DFT results

crystal & space group & method & CBM effective mass [m_0] \\
\hline
PdNa$_6$P$_2$ & No. 166 & r2SCAN & 0.50 \\
RuAmMgSrO$_6$ & No. 7 & r2SCAN & 5.10 \\
gamma-Sr$_2$GeSe$_4$ & - & r2SCAN+rVV10 & 0.48 \\
TaCaO$_2$N & No. 140 & r2SCAN & 0.38 \\
C$_7$H$_{12}$N$_2$O$_2$ & No. 2 & r2SCAN+rVV10 & 4.70 \\
C$_{10}$H$_{10}$N$_4$O$_2$ & No. 15 & r2SCAN+rVV10 & 7.70 \\
WZrBa$_2$O$_6$ & No. 139 & r2SCAN+U & 0.58 \\
C32H26N2O2S4 & P-1 & r2SCAN+rVV10 & 7.00 \\